Compound; Space group; System; Method; Calculated E_g [eV]
Ag2CdGeSSe3; Cm, No. 8; -; hybrid DFT (HSE06); 1.1
In2ZrTiF10; C2/m, No. 12; -; LDA+U; 2.2
In5Ga3Se7S; P3m1, No. 156; -; evGW@r2SCAN; 1.7
UMo6S8; R-3, No. 148; -; PBEsol+SOC; 0.0
C6H14Se5; C2, No. 5; pressurized to 3 GPa; GLLB-SC; 4.5
La3Mg4Y; P4/mmm, No. 123; -; DFT (r2SCAN); 0.0
Rh10SiGe5; Pm, No. 6; -; hybrid DFT (HSE06); 0.0
Ba2CdSeO6; Fm-3m, No. 225; using the Ba2MgSeO6 cell parameters; GW (G₀W₀@r2SCAN); 2.4